DFT results

We ran r2SCAN with the gap of HSE06, with independent particles on BiDy2PrCs4S8 [C2/m] and found that its imaginary refractive index k of the film at 193 nm is 1.12 and its 193 nm refractive index (RI) of the film is 2.20.